| Formula | Space group | Case | Method | Result |
|---|---|---|---|---|
| YPtSi3 | P2/m, monoclinic | - | DFT (r2SCAN) | perceptual lightness L* 74; a* 2; CIELAB yellow-blue coordinate b* 0.00; C* value in CIELAB color space 2 |
| Cs2RbNpBr6 | P21/c | 237Np Mössbauer spectrum | DFT (r2SCAN) | isomeric shift of Np referred to NpAl2 29 mm/s |
| Ba2RhTeO6 | R-3m, rhombohedral | - | DFT (r2SCAN) | principal EFG component Vzz at the Rh site 2.78 ×10²¹ V/m²; Rh quadrupolar asymmetry parameter ηQ 0.00 |
| CsICl2 | R-3m, rhombohedral | - | r²SCAN+rVV10 | I NQCC (absolute value) 2928 MHz; max. NQR freq. (I) 878 MHz; principal EFG component Vzz at the Cl site 21.8 ×10²¹ V/m²; Cl quadrupolar asymmetry parameter ηQ 0.00; Cl NQCC (absolute value) 43.1 MHz; max. NQR freq. (Cl) 21.5 MHz |